Calculated properties

Compound & Space group & Theory & Result \\
\hline
tetragonal Sr2Ag3AlGe4 & P-4m2 & r2SCAN & reflectance (λ = 450 nm) 49 %; reflectance (λ = 550 nm) 42 %; reflectance (λ = 633 nm) 46 %; reflectance (λ = 650 nm) 47 % \\
Rb5IO6 & C2/m & r2SCAN shifted to the HSE06 gap & direct absorption onset at α = 1 μm⁻¹ 4.08 eV; computed offset of the absorption onset above the band gap 0.89 eV; direct absorption onset at α = 10 μm⁻¹ 5.04 eV; direct optical absorption coefficient α at λ = 589 nm 0.00 per μm; theoretical maximum power conversion efficiency of a 0.5 μm thick solar cell from direct absorption 0.2 % \\
Pd4Au3Ga2 & C2/m & r2SCAN & average QTAIM charge of Pd -0.17 e; average QTAIM charge of Au -0.25 e; average QTAIM charge of Ga 0.72 e \\
triclinic C13H11NO3S & P-1 & r2SCAN+rVV10 & average volume per atom 9.8 Å³ per atom \\
cubic YNbRu2 & Fm-3m & r2SCAN & dNN(Nb–Ru) 2.82 Å; dNN(Y–Ru) 2.82 Å \\
trigonal WNiP8 & P-31c & r2SCAN & EFG Vzz (W) 3.28 ×10²¹ V/m²; ηQ(W) 0.00; EFG Vzz (Ni) -0.31 ×10²¹ V/m²; ηQ(Ni) 0.00; size of the Ni NMR quadrupolar coupling CQ 1.21 MHz; highest Ni NQR frequency 0.603 MHz \\
tetragonal YScTe & P4/nmm & r2SCAN+rVV10 & smallest scandium–scandium separation d_min 2.99 Å; dNN(Sc–Te) 3.03 Å; dNN(Y–Te) 3.11 Å \\
rhombohedral KCmS2 & R-3m & r2SCAN+rVV10 shifted to the HSE06 gap & refractive index n (λ → ∞) 2.24; electronic contribution to the dielectric constant 5.00; n(589 nm) 2.36; long-wavelength Δn 0.155; birefringence value (Δn) at λ = 589 nm 0.210; Abbe value 12 \\
monoclinic SrPuO4 & C2/m & r2SCAN & Pugh's ductility index (B/G) 3.18; vl 4.87 km/s; vt 2.29 km/s; vm 2.58 km/s; Debye temperature (ΘD) 322 K; glass limit of κ_lat 0.92 W/(m K) \\
monoclinic Ca2MgZn2 & C2/c & r2SCAN & formation enthalpy -0.23 eV atom⁻¹ \\
trigonal PbNiCr2O8 & P-3m1 & r2SCAN+U & formation energy relative to the convex hull 35 meV/atom; density 4.81 g/cm^3; formation energy with SOC -1.562 eV atom⁻¹ \\
tetragonal CaPdCuSi2 & I-4m2 & r2SCAN & bulk modulus 109 GPa \\
monoclinic Ba2SrF8 & C2/m & r2SCAN & me* (DOS) 9.0 m₀; Nc at 300 K 6.8e+20 per cm³; energy distance to the next-lowest conduction band with the same spin orientation 0.01 eV; hole effective mass mh* 5.8 m₀; valence-band density-of-states effective mass 7.8 m₀; valence band effective density of states Nv at 300 K 5.5e+20 per cm³ \\
Ba3Bi2O & Cmcm & r2SCAN+rVV10 & shear modulus μ 18.7 GPa; Young modulus 47.3 GPa; Poisson's ratio 0.26; density 6.67 g/cm^3; bulk modulus (K) 32.0 GPa; universal anisotropy index (5G_V/GR + KV/KR − 6) 0.52 \\
YSc2S4 & Cmcm & r2SCAN & reflectance (λ = 450 nm) 20 %; reflectance (λ = 550 nm) 16 %; reflectance (λ = 633 nm) 11 %; reflectance (λ = 650 nm) 11 % \\
monoclinic NiAl2TeO6 & C2/c & r2SCAN+U & formation enthalpy -2.25 eV atom⁻¹ \\